Relaxed structures from a DFT study of interstitial H near the interface of Si3N4 on Si(111)

They can include metastable forms and reference structures, such as a clean host or a free molecule. Learned potentials proposed many of the starting structures, and made any amorphous part.

A periodic cell (H26N83Si172, charge -1), relaxed in r2SCAN:
281
Lattice="11.5491 0 0 0 13.3358 0 -0.9832 0.6514 26.3475" pbc="T T T"
Si 7.436 6.51 0.447
Si 1.62 3.392 0.493
Si 11.149 6.688 0.463
Si 3.623 6.928 0.565
Si 11.231 0.315 0.729
Si 5.283 3.603 0.699
Si 1.795 10.187 0.656
Si 5.693 10.212 0.71
Si 3.5 0.192 0.771
Si 9.326 10.242 0.922
Si 9.35 3.39 0.997
Si 7.499 0.187 1.141
Si 1.649 5.693 1.179
Si 11.323 9.004 1.261
Si 7.479 8.859 1.386
Si 5.45 5.765 1.524
Si 3.691 9.103 1.455
Si 1.581 12.402 1.49
Si 5.473 12.411 1.544
Si 3.493 2.389 1.573
Si 7.265 2.48 1.604
Si 9.329 5.67 1.59
Si 11.33 2.416 1.718
Si 9.439 12.424 1.803
Si 1.672 5.699 3.667
Si 11.327 9.022 3.716
Si 7.451 8.988 3.79
Si 3.638 9.061 3.814
Si 3.559 2.397 3.916
Si 7.387 2.425 3.942
Si 9.355 5.721 3.928
Si 5.515 5.754 3.886
Si 1.633 12.405 3.859
Si 5.487 12.416 3.886
Si 11.307 2.391 4.027
Si 9.428 12.398 4.082
Si 1.693 7.914 4.538
Si 3.567 4.628 4.635
Si 9.4 7.957 4.623
Si 3.57 11.28 4.61
Si 7.423 11.255 4.604
Si 1.67 1.264 4.748
Si 5.485 1.293 4.713
Si 7.419 4.632 4.713
Si 11.318 4.639 4.658
Si 5.525 7.961 4.676
Si 11.336 11.218 4.683
Si 9.331 1.312 4.752
Si 1.69 7.919 6.933
Si -0.259 4.622 7.026
Si 3.585 4.61 7.023
Si 9.379 7.949 6.986
Si 5.513 7.962 7.028
Si -0.232 11.277 7.019
Si 3.579 11.281 6.953
Si 7.412 11.28 6.979
Si 1.674 1.279 7.093
Si 5.508 1.292 7.062
Si 9.335 1.292 7.1
Si 7.44 4.624 7.056
Si 1.681 10.149 7.733
Si 9.359 10.183 7.713
Si -0.237 6.84 7.773
Si 3.599 6.818 7.806
Si 7.433 6.848 7.793
Si 5.486 10.195 7.792
Si -0.267 13.518 7.846
Si 3.603 13.474 7.804
Si 1.65 3.519 7.853
Si 5.527 3.517 7.862
Si 9.355 3.507 7.872
Si 7.403 13.493 7.868
Si 9.377 10.175 10.032
Si -0.236 6.848 10.121
Si 7.408 6.837 10.139
Si 1.662 10.173 10.057
Si 3.618 13.464 10.138
Si 1.638 3.528 10.229
Si 5.562 3.516 10.249
Si 3.617 6.794 10.175
Si 5.484 10.192 10.15
Si -0.264 13.553 10.218
Si 9.338 3.494 10.252
Si 7.396 13.484 10.262
Si 3.602 2.362 10.83
Si 3.544 9.036 10.837
Si -0.259 9.083 10.819
Si 7.449 9.086 10.793
Si 9.353 5.76 10.874
Si 1.681 12.392 10.886
Si 9.365 12.361 10.884
Si 1.671 5.762 11.015
Si -0.288 2.447 11.12
Si 5.539 5.728 11.111
Si 5.465 12.363 11.109
Si 7.437 2.349 11.166
Si 3.589 2.353 13.126
Si 3.407 9.042 13.146
Si 11.027 8.962 13.105
Si 7.332 9.115 13.086
Si 9.317 5.797 13.189
Si 9.39 12.324 13.207
Si 1.629 12.434 13.224
Si 1.77 5.83 13.402
Si 5.383 12.311 13.547
Si 7.447 2.281 13.645
Si -0.31 2.587 13.555
Si 5.593 5.748 13.555
Si -0.219 11.163 13.875
Si 1.645 1.361 14.018
Si 1.442 8.096 14.042
Si 5.386 8.122 13.953
Si 7.435 11.249 14
Si 3.636 4.487 14.076
Si -0.269 5.068 14.186
Si 8.869 7.831 14.238
Si 3.369 11.122 14.162
Si 9.534 1.053 14.277
Si 5.3 1.199 14.324
Si 7.626 4.615 14.327
H 7.695 7.246 15.06
H 7.619 11.02 15.469
N 5.385 8.744 15.576
N 0.15 11.203 15.626
N 1.943 1.455 15.73
N 3.534 3.875 15.684
N 9.768 8.336 15.666
H 7.126 2.114 15.791
N -0.559 5.896 15.813
N 1.086 8.422 15.818
N 3.008 10.475 15.82
N 9.857 13.582 15.847
N 8.107 4.746 16.025
H 9.523 9.257 16.018
N 4.771 1.223 16.066
H 6.194 8.427 16.109
Si 3.335 2.237 16.303
Si -0.384 7.631 16.325
Si 1.344 10.102 16.321
H 1.54 0.765 16.368
Si 9.722 5.004 16.626
Si 4.314 9.581 16.609
Si -0.573 12.389 16.641
H -0.264 3.185 16.663
N 7.17 2.216 16.805
N 10.312 3.393 16.854
Si 8.776 13.36 17.185
Si 7.121 3.91 17.252
Si 4.039 4.382 17.268
N 7.055 13 17.262
Si 5.945 1.134 17.361
N 5.645 4.579 17.516
H 3.233 7.642 17.493
H 8.205 7.882 17.537
H 3.528 12.422 17.571
H 2.015 5.446 17.655
N 5.236 10.568 17.673
N 9.684 11.904 17.657
N 0.661 13.047 17.722
N 3.683 8.507 17.78
N 3.255 2.865 17.887
N 2.953 5.522 18.032
N 1.017 10.395 18.031
Si 6.63 11.495 18.032
N 9.568 5.804 18.15
N -0.657 8.128 18.087
H 0.326 0.553 18.185
Si 9.671 2.708 18.274
N 9.408 1.035 18.425
Si 9.303 7.438 18.385
N 7.87 10.358 18.532
N 3.236 12.162 18.509
N 8.192 3.592 18.637
Si 1.569 11.935 18.705
H 10.114 5.386 18.895
N 5.143 1.425 19.011
Si 0.115 9.333 19.049
Si 9.266 11.213 19.131
H 0.18 3.504 19.153
Si 4.47 11.151 19.167
Si 4.457 8.373 19.288
Si 3.77 2.545 19.443
N -0.572 2.884 19.428
N 6.149 8.112 19.368
H 7.354 1.069 19.542
N 5.904 12.06 19.482
Si 3.093 5.571 19.739
Si 7.369 9.248 19.676
Si 8.716 0.664 19.934
H 1.648 1.713 19.916
N 8.499 7.773 19.994
N 10.367 10.161 20.01
N 3.728 7.118 20.142
Si 7.807 4.174 20.16
Si 5.6 13.579 20.164
N 4.074 4.151 20.269
N 6.622 5.411 20.281
N 4.146 9.809 20.259
N 8.616 12.327 20.309
N 1.207 9.002 20.37
N 1.523 11.969 20.444
N 2.448 1.968 20.49
N 1.541 6.106 20.533
Si 6.853 7.01 20.461
Si 2.225 7.684 20.83
H 9.106 7.873 20.814
N 9.299 4.517 20.931
Si 10.393 3.154 20.994
N 9.193 1.81 21.153
N 6.79 3.235 21.225
Si 5.52 4.407 21.211
N 7.222 9.934 21.214
N 4.387 12.962 21.266
Si 1.379 10.492 21.375
N 6.588 0.651 21.565
Si 2.786 12.51 21.616
Si 7.758 11.551 21.706
N 0.35 3.913 21.785
Si 10.23 10.111 21.783
Si 0.677 5.574 21.9
Si 7.629 1.958 21.963
Si 3.789 9.645 22.028
N 6.546 7.354 22.136
Si 2.083 1.953 22.202
N 2.764 10.933 22.337
N 2.758 8.249 22.378
Si 9.44 5.039 22.518
N -0.828 6.21 22.517
Si 6.622 8.974 22.543
N 0.165 10.447 22.521
N 9.136 11.176 22.602
Si 5.506 13.139 22.569
N 9.627 8.704 22.758
N 2.435 13.671 22.77
N 5.197 4.988 22.859
N 6.547 11.892 23.006
H 2.616 5.484 23.103
N 5.098 9.548 23.064
N 0.609 1.918 23.188
N 3.344 2.693 23.24
N 8.066 5.507 23.315
N 1.697 5.885 23.286
N 9.966 3.624 23.411
Si 6.467 6.114 23.379
Si 0.113 3.525 23.488
Si 10.499 7.481 23.646
N 7.827 1.908 23.662
Si 1.992 7.547 23.772
Si 8.922 9.929 23.791
Si 3.311 1.075 24.024
Si 4.402 3.855 23.991
N 4.977 13.912 24.009
N 0.443 8.213 24.131
N 7.305 9.534 24.082
Si 5.96 10.655 24.068
Si 0.212 9.952 24.176
Si 6.371 1.534 24.553
Si 9.134 2.675 24.584
Si 0.598 1.708 24.896
N 5.617 2.993 24.862
N 10.191 10.176 24.905
Si 8.363 5.706 24.997
H 3.926 7.966 24.967
H 2.056 11.187 24.973
N 6.738 6.453 25.145
N 9.693 6.878 25.124
N 0.649 3.487 25.162
H 6.3 3.67 25.201
N 2.978 7.662 25.171
H 4.959 12.259 25.213
N 10.359 1.471 25.348
H 3.343 5.547 25.315
N 1.153 10.838 25.267
H 10.153 11.106 25.307
N 2.176 0.994 25.38
N 3.876 4.688 25.383
N 5.067 11.255 25.372
N 8.545 4.04 25.594
H 7.684 13.334 25.596
H 8.151 11.285 25.833
N 7.083 0.77 25.856

A periodic cell (H26N83Si172, charge -1), relaxed in r2SCAN:
281
Lattice="11.5491 0 0 0 13.3358 0 -0.9832 0.6514 26.3475" pbc="T T T"
Si 1.617 3.391 0.497
Si 7.431 6.511 0.454
Si 11.144 6.689 0.466
Si 3.619 6.93 0.567
Si 11.227 0.315 0.738
Si 5.279 3.605 0.705
Si 1.79 10.188 0.656
Si 5.687 10.212 0.715
Si 3.496 0.19 0.776
Si 9.32 10.244 0.923
Si 9.345 3.391 1.007
Si 7.495 0.189 1.148
Si 1.646 5.693 1.179
Si 11.318 9.007 1.258
Si 7.475 8.859 1.387
Si 5.446 5.767 1.529
Si 3.686 9.104 1.458
Si 1.577 12.4 1.498
Si 3.49 2.387 1.577
Si 7.261 2.481 1.612
Si 9.325 5.672 1.596
Si 5.469 12.411 1.55
Si 11.327 2.417 1.724
Si 9.435 12.424 1.808
Si 1.674 5.699 3.664
Si 11.325 9.023 3.711
Si 7.451 8.987 3.79
Si 3.637 9.06 3.818
Si 3.56 2.395 3.919
Si 7.387 2.426 3.948
Si 9.356 5.721 3.933
Si 5.515 5.755 3.891
Si 1.633 12.402 3.869
Si 5.487 12.415 3.891
Si 11.308 2.39 4.031
Si 9.427 12.398 4.087
Si 1.688 7.914 4.533
Si 3.567 4.627 4.636
Si 9.402 7.958 4.621
Si 3.573 11.278 4.618
Si 7.423 11.251 4.602
Si 5.486 1.292 4.716
Si 7.42 4.633 4.718
Si 11.322 4.638 4.657
Si 5.526 7.962 4.68
Si 11.332 11.216 4.689
Si 1.672 1.264 4.752
Si 9.332 1.313 4.757
Si 1.682 7.916 6.925
Si -0.252 4.617 7.022
Si 3.589 4.607 7.022
Si 9.382 7.946 6.984
Si 5.517 7.96 7.032
Si -0.234 11.276 7.027
Si 3.591 11.282 6.962
Si 7.414 11.278 6.974
Si 1.68 1.278 7.097
Si 5.513 1.293 7.063
Si 9.338 1.293 7.105
Si 7.446 4.624 7.06
Si 1.687 10.149 7.721
Si 9.353 10.177 7.717
Si -0.24 6.831 7.776
Si 3.591 6.821 7.787
Si 7.442 6.849 7.797
Si 5.498 10.19 7.804
Si -0.263 13.518 7.847
Si 3.611 13.476 7.81
Si 1.656 3.518 7.857
Si 5.533 3.517 7.866
Si 9.363 3.512 7.874
Si 7.406 13.487 7.865
Si 1.683 10.181 10.044
Si 9.351 10.177 10.04
Si -0.254 6.807 10.128
Si 3.608 6.792 10.146
Si 7.428 6.83 10.143
Si 3.63 13.47 10.144
Si 1.648 3.522 10.233
Si 5.496 10.191 10.168
Si -0.257 13.555 10.217
Si 5.579 3.515 10.25
Si 9.35 3.495 10.25
Si 7.4 13.482 10.253
Si -0.255 9.071 10.723
Si 3.617 2.369 10.841
Si 3.553 9.027 10.83
Si 7.444 9.065 10.844
Si 9.343 5.739 10.948
Si 1.69 12.396 10.881
Si 9.371 12.365 10.883
Si 1.677 5.759 11.016
Si -0.28 2.446 11.122
Si 5.531 5.749 11.065
Si 5.473 12.364 11.12
Si 7.464 2.339 11.157
Si -0.293 9.074 13.011
Si 3.621 2.37 13.139
Si 3.458 9.059 13.142
Si 7.401 9.083 13.162
Si 9.387 12.337 13.206
Si 1.669 12.464 13.218
Si 9.234 5.755 13.277
Si 1.753 5.797 13.409
Si 5.562 5.768 13.471
Si 7.493 2.291 13.612
Si -0.294 2.588 13.553
Si 5.397 12.326 13.563
Si 9.356 8.015 13.879
Si -0.196 11.247 13.881
Si 1.671 1.383 14.018
Si 5.416 8.101 13.966
Si 7.449 11.249 14.018
Si 3.638 4.505 14.091
Si 1.522 8.059 14.07
Si -0.297 5.072 14.182
Si 3.383 11.129 14.169
Si 9.546 1.062 14.272
Si 5.343 1.227 14.333
Si 7.382 4.548 14.522
H 6.176 3.944 15.276
H 7.636 11.043 15.489
N 9.683 8.231 15.596
N 5.367 8.67 15.609
N 0.152 11.225 15.625
N 1.966 1.465 15.728
N 3.541 3.903 15.706
H 7.152 2.109 15.817
N -0.516 5.882 15.832
N 1.041 8.437 15.799
N 3.005 10.457 15.816
N 9.853 13.591 15.849
H 9.379 9.129 15.96
N 4.794 1.254 16.072
N 8.127 4.854 16.113
H 6.113 8.299 16.196
Si 3.35 2.257 16.31
Si -0.421 7.62 16.311
Si 1.332 10.11 16.319
H 1.54 0.795 16.373
Si 4.305 9.563 16.618
Si -0.582 12.405 16.65
H -0.279 3.154 16.656
Si 9.755 5.013 16.657
N 7.211 2.215 16.83
N 10.301 3.381 16.846
Si 8.767 13.378 17.189
Si 7.104 3.933 17.255
Si 4.038 4.391 17.302
N 7.05 13.002 17.266
Si 5.959 1.153 17.373
H 3.229 7.627 17.513
H 8.197 7.761 17.547
N 5.628 4.567 17.645
H 3.526 12.437 17.576
H 2.001 5.427 17.674
N 5.228 10.562 17.669
N 9.674 11.912 17.657
N 0.655 13.059 17.727
N 3.668 8.501 17.795
N 3.242 2.867 17.899
N 1.005 10.403 18.024
Si 6.622 11.495 18.029
N 2.937 5.525 18.053
N 10.847 8.163 18.052
H 0.315 0.559 18.197
N 9.678 5.781 18.21
Si 9.655 2.719 18.278
N 9.412 1.038 18.434
Si 9.306 7.396 18.42
N 7.862 10.35 18.527
N 3.229 12.159 18.507
N 8.184 3.598 18.651
Si 1.561 11.942 18.704
H 10.371 5.446 18.87
N 5.14 1.427 19.018
Si 0.095 9.342 19.038
Si 9.254 11.214 19.127
H 0.187 3.489 19.15
Si 4.462 11.149 19.165
Si 4.446 8.37 19.302
N -0.579 2.889 19.428
N 6.139 8.109 19.376
H 7.353 1.071 19.546
Si 3.767 2.547 19.452
N 5.895 12.057 19.479
Si 7.359 9.248 19.68
Si 3.082 5.568 19.759
Si 8.715 0.665 19.938
H 1.643 1.713 19.92
N 8.49 7.773 20.005
N 10.355 10.163 20.008
Si 7.801 4.173 20.171
N 3.715 7.118 20.158
Si 5.596 13.577 20.165
N 4.057 4.149 20.298
N 6.619 5.412 20.309
N 4.136 9.81 20.262
N 8.605 12.325 20.307
N 1.19 9.002 20.359
N 1.514 11.971 20.442
N 2.443 1.962 20.497
N 1.523 6.107 20.541
Si 6.841 7.01 20.477
Si 2.207 7.686 20.832
H 9.091 7.879 20.83
Si 10.387 3.155 20.993
N 9.288 4.507 20.952
N 9.191 1.806 21.163
N 6.779 3.229 21.235
Si 5.513 4.404 21.224
N 7.21 9.936 21.217
N 4.382 12.963 21.268
Si 1.369 10.493 21.37
N 6.589 0.642 21.568
Si 2.779 12.514 21.616
Si 7.747 11.555 21.707
N 0.343 3.91 21.796
Si 10.22 10.112 21.782
Si 0.667 5.573 21.913
Si 7.625 1.955 21.968
Si 3.777 9.648 22.031
N 6.535 7.358 22.149
Si 2.075 1.953 22.208
N 2.751 10.936 22.335
N 2.737 8.258 22.379
Si 9.432 5.033 22.532
N -0.837 6.208 22.528
Si 6.61 8.979 22.548
N 0.156 10.445 22.519
N 9.126 11.176 22.602
Si 5.5 13.139 22.572
N 9.617 8.704 22.76
N 2.43 13.67 22.774
N 5.19 4.988 22.872
N 6.538 11.891 23.012
H 2.611 5.488 23.112
N 5.085 9.552 23.068
N 0.6 1.912 23.196
N 3.334 2.692 23.25
N 8.058 5.508 23.326
N 1.691 5.888 23.295
N 9.961 3.628 23.434
Si 6.46 6.114 23.388
Si 0.106 3.519 23.497
N 7.821 1.907 23.669
Si 10.488 7.481 23.652
Si 1.982 7.551 23.777
Si 8.912 9.931 23.791
Si 3.305 1.074 24.029
Si 4.394 3.855 24
N 4.972 13.912 24.012
N 0.431 8.215 24.137
N 7.296 9.537 24.086
Si 5.95 10.657 24.073
Si 0.202 9.955 24.176
Si 6.365 1.534 24.559
Si 9.126 2.674 24.595
Si 0.593 1.703 24.903
N 5.608 2.992 24.873
N 10.182 10.181 24.904
Si 8.354 5.705 25.007
H 3.916 7.983 24.966
H 2.045 11.196 24.97
N 9.684 6.879 25.131
N 0.648 3.482 25.17
H 6.291 3.668 25.21
N 6.731 6.454 25.155
N 2.972 7.668 25.172
H 4.949 12.26 25.218
H 3.344 5.553 25.321
N 1.145 10.841 25.266
H 10.144 11.112 25.302
N 2.17 0.988 25.386
N 10.354 1.468 25.358
N 3.869 4.69 25.392
N 5.059 11.257 25.378
N 8.534 4.039 25.605
H 7.676 13.333 25.602
H 8.143 11.291 25.836
N 7.076 0.77 25.863

A periodic cell (H26N83Si172, charge -1), relaxed in r2SCAN:
281
Lattice="11.5491 0 0 0 13.3358 0 -0.9832 0.6514 26.3475" pbc="T T T"
Si 7.43 6.5 0.447
Si 1.618 3.378 0.499
Si 11.145 6.678 0.464
Si 3.619 6.92 0.561
Si 11.225 0.303 0.735
Si 5.279 3.594 0.699
Si 1.787 10.179 0.652
Si 5.687 10.2 0.706
Si 3.497 0.178 0.77
Si 9.319 10.231 0.92
Si 9.345 3.379 0.999
Si 7.492 0.176 1.143
Si 1.646 5.682 1.177
Si 11.317 8.995 1.259
Si 7.473 8.845 1.381
Si 5.444 5.756 1.524
Si 3.683 9.094 1.452
Si 1.576 12.39 1.493
Si 5.468 12.398 1.542
Si 3.491 2.376 1.573
Si 7.26 2.471 1.604
Si 9.323 5.66 1.59
Si 11.325 2.405 1.721
Si 9.432 12.413 1.803
Si 1.667 5.688 3.665
Si 11.319 9.013 3.714
Si 7.444 8.976 3.784
Si 3.631 9.051 3.812
Si 3.555 2.386 3.916
Si 7.382 2.417 3.942
Si 5.508 5.744 3.886
Si 9.348 5.711 3.928
Si 1.627 12.395 3.863
Si 5.483 12.406 3.882
Si 11.301 2.38 4.028
Si 9.42 12.389 4.081
Si 1.684 7.902 4.534
Si 3.561 4.617 4.635
Si 9.392 7.947 4.619
Si 7.416 11.24 4.594
Si 3.568 11.27 4.607
Si 1.666 1.255 4.748
Si 5.481 1.282 4.71
Si 7.413 4.623 4.715
Si 11.311 4.628 4.657
Si 5.518 7.952 4.674
Si 11.326 11.209 4.683
Si 9.324 1.304 4.753
Si 1.68 7.907 6.928
Si 3.585 11.277 6.949
Si 3.58 4.597 7.022
Si 11.279 4.606 7.024
Si 9.369 7.939 6.983
Si 5.505 7.953 7.027
Si -0.243 11.272 7.02
Si 7.404 11.271 6.964
Si 1.67 1.271 7.092
Si 5.508 1.282 7.056
Si 9.326 1.284 7.101
Si 7.433 4.613 7.058
Si 1.681 10.146 7.706
Si 9.344 10.173 7.708
Si -0.249 6.824 7.766
Si 3.589 6.808 7.797
Si 7.425 6.839 7.793
Si 5.488 10.184 7.793
Si -0.274 13.514 7.844
Si 3.602 13.469 7.801
Si 1.642 3.511 7.852
Si 5.522 3.504 7.864
Si 9.344 3.498 7.885
Si 7.397 13.475 7.863
Si 1.677 10.183 10.025
Si 9.342 10.182 10.03
Si -0.258 6.811 10.117
Si 7.398 6.834 10.141
Si 3.62 13.464 10.133
Si 1.627 3.516 10.228
Si 5.57 3.488 10.248
Si 3.608 6.782 10.164
Si 5.482 10.194 10.155
Si -0.272 13.554 10.216
Si 9.304 3.467 10.266
Si 7.386 13.49 10.252
Si -0.26 9.079 10.704
Si 3.596 2.363 10.828
Si 3.542 9.027 10.818
Si 7.432 9.074 10.829
Si 9.324 5.733 10.892
Si 1.679 12.399 10.874
Si 9.355 12.367 10.882
Si 1.664 5.753 11.011
Si -0.303 2.447 11.125
Si 5.528 5.708 11.086
Si 5.464 12.363 11.114
Si 7.42 2.321 11.221
Si -0.244 9.14 12.988
Si 3.614 2.346 13.123
Si 3.442 9.088 13.125
Si 7.389 9.091 13.143
Si 9.361 5.903 13.205
Si 9.381 12.35 13.205
Si 1.671 12.499 13.211
Si 1.75 5.801 13.402
Si 5.513 5.781 13.511
Si -0.339 2.573 13.561
Si 5.383 12.323 13.556
Si 7.438 2.419 13.68
Si 5.386 8.124 13.95
Si 9.404 8.138 13.851
Si -0.184 11.29 13.873
Si 1.651 1.406 14.016
Si 7.438 11.253 14.005
Si 3.626 4.472 14.075
Si 1.53 8.068 14.062
Si -0.287 5.049 14.205
Si 3.371 11.148 14.163
Si 9.467 1.075 14.277
Si 5.358 1.216 14.305
Si 7.581 5.488 14.672
H 7.444 6.939 15.124
H 7.62 11.033 15.475
N 9.726 8.29 15.57
N 5.349 8.7 15.588
N 0.153 11.233 15.618
N 1.95 1.471 15.728
N 3.547 3.877 15.685
H 7.114 2.2 15.786
N -0.524 5.881 15.841
N 1.058 8.436 15.794
N 2.997 10.474 15.811
N 9.843 13.589 15.846
H 9.404 9.164 15.976
N 4.789 1.229 16.054
N 8.171 4.831 16.187
H 6.102 8.314 16.154
Si 3.356 2.234 16.297
Si -0.414 7.635 16.299
Si 1.331 10.116 16.308
H 1.536 0.784 16.363
Si 4.296 9.577 16.608
Si -0.586 12.407 16.642
H -0.245 3.102 16.668
Si 9.808 4.985 16.719
N 7.187 2.229 16.807
N 10.348 3.357 16.885
Si 8.766 13.365 17.183
Si 5.956 1.144 17.348
Si 7.147 3.913 17.288
Si 4.055 4.379 17.269
N 7.05 12.999 17.262
N 5.662 4.588 17.51
H 3.228 7.634 17.493
H 8.233 7.643 17.523
H 2.025 5.424 17.647
H 3.525 12.431 17.573
N 5.225 10.564 17.665
N 9.675 11.9 17.65
N 0.652 13.056 17.725
N 3.666 8.505 17.783
N 3.27 2.862 17.883
N 2.959 5.516 18.03
N 10.853 8.156 18.043
N 1.004 10.399 18.017
Si 6.623 11.49 18.022
H 0.314 0.554 18.2
Si 9.687 2.69 18.306
N 9.775 5.744 18.276
N 9.406 1.019 18.437
Si 9.337 7.353 18.434
N 7.862 10.337 18.514
N 3.229 12.158 18.506
N 8.208 3.574 18.668
Si 1.56 11.936 18.698
H 10.551 5.487 18.876
N 5.147 1.42 19.008
Si 0.099 9.336 19.029
Si 9.255 11.2 19.118
H 0.21 3.438 19.194
Si 4.463 11.146 19.163
Si 4.448 8.366 19.287
Si 3.776 2.537 19.44
N 6.141 8.094 19.361
H 7.351 1.055 19.548
N -0.558 2.839 19.467
N 5.901 12.048 19.477
Si 3.092 5.56 19.739
Si 7.36 9.233 19.665
Si 8.711 0.646 19.941
H 1.661 1.674 19.914
N 8.495 7.76 19.995
N 10.357 10.15 20.001
N 3.718 7.111 20.141
Si 7.822 4.159 20.184
Si 5.6 13.57 20.158
N 4.077 4.143 20.27
N 6.631 5.395 20.288
N 1.193 8.991 20.35
N 4.14 9.802 20.254
N 8.602 12.306 20.302
N 1.513 11.961 20.436
N 2.451 1.963 20.487
N 1.53 6.091 20.53
Si 6.844 6.996 20.462
Si 2.21 7.675 20.821
H 9.086 7.873 20.826
Si 10.394 3.125 21.024
N 9.306 4.486 20.962
N 9.188 1.782 21.169
N 6.789 3.221 21.238
Si 5.523 4.392 21.214
N 7.212 9.916 21.205
N 4.382 12.949 21.257
Si 1.37 10.482 21.364
N 6.582 0.636 21.566
Si 2.779 12.503 21.608
Si 7.747 11.533 21.699
N 0.366 3.895 21.805
Si 10.222 10.097 21.775
Si 0.683 5.559 21.911
Si 7.624 1.939 21.971
Si 3.78 9.638 22.02
N 6.539 7.34 22.135
Si 2.073 1.951 22.199
N 2.753 10.926 22.328
N 2.74 8.248 22.367
Si 9.444 5.022 22.536
N -0.823 6.191 22.531
Si 6.611 8.961 22.537
N 0.158 10.433 22.512
N 9.126 11.157 22.594
Si 5.497 13.124 22.563
N 9.622 8.687 22.751
N 2.429 13.664 22.761
N 5.195 4.976 22.861
N 6.537 11.875 23
H 2.631 5.489 23.102
N 5.086 9.534 23.058
N 0.6 1.896 23.195
N 3.334 2.684 23.242
N 8.066 5.498 23.321
N 1.708 5.881 23.288
N 9.969 3.605 23.424
Si 6.465 6.1 23.381
Si 0.116 3.507 23.502
Si 10.496 7.468 23.649
N 7.822 1.892 23.67
Si 1.99 7.544 23.77
Si 8.914 9.912 23.783
Si 3.303 1.063 24.019
Si 4.396 3.844 23.992
N 4.969 13.898 24.004
N 0.438 8.205 24.131
N 7.296 9.519 24.075
Si 5.951 10.64 24.063
Si 0.204 9.944 24.171
Si 6.362 1.518 24.554
Si 9.129 2.658 24.591
Si 0.592 1.685 24.901
N 5.608 2.978 24.864
N 10.182 10.163 24.897
Si 8.358 5.696 25.004
H 3.923 7.972 24.966
H 2.041 11.191 24.967
N 6.733 6.441 25.147
N 9.688 6.869 25.127
N 0.652 3.467 25.172
H 6.292 3.653 25.203
N 2.977 7.662 25.167
H 4.95 12.244 25.207
H 3.344 5.541 25.314
N 1.141 10.834 25.262
H 10.14 11.091 25.3
N 2.172 0.973 25.379
N 10.353 1.455 25.355
N 3.873 4.681 25.384
N 5.06 11.241 25.367
N 8.54 4.028 25.597
H 7.674 13.318 25.599
H 8.145 11.273 25.831
N 7.07 0.752 25.858
